Computed values

formula; space group; functional; remark; magnetic moment [μB per atom]
SnAsN3; P21, no. 4; r2SCAN; -; 0.00
Cd6In; P4/mmm; r2SCAN; -; 0.00
Al2Mo3C; P4132, no. 213; PBEsol; -; 0.00
InHgLu; P63mc, no. 186; PBEsol; -; 0.00
TiCrMn; Amm2; r2SCAN; -; 0.00
Ca2MgSi2O7; P-421m; r2SCAN; -; 0.00
InBa3N; Amm2, no. 38; r2SCAN; -; 0.00
ULi2S3; C2/m, no. 12; r2SCAN; the magnetic order is undecided; 0.33
RuMg2Si2; C2/m, no. 12; r2SCAN; -; 0.00
Mg2RuSi; P63/mmc; r²SCAN+rVV10; -; 0.00
Ga2Sr3O6; R-3, no. 148; HSE06; -; 0.00
InBa; Cmcm, no. 63; rev-vdW-DF2; -; 0.00